Simulation summary

CuS (C2/m); PBE; net magnetic moment μ: 0.00 μB per atom
AlCoNiSi (P2$_1$); PBE; E$_f$: -0.60 eV atom⁻¹
Mg$_6$PrPt$_3$ (Amm2); r²SCAN (remark: 4f moments left out); net magnetic moment μ: 0.00 μB per atom
CsHgScTe$_3$ (Cmcm); HSEsol; calculated electronic band gap: 1.43 eV